Simulation summary

Sr2Mn3As2O2 (I-4m2) / MACE-MPA-0 (machine-learned potential) / average volume per atom 20.1 Å³ per atom